Calculated properties

HSE06 run on fluorite CaF₂, Hᵢ finished: distance from the H atom to its nearest neighbour, F (charge +1) = 1.11 Å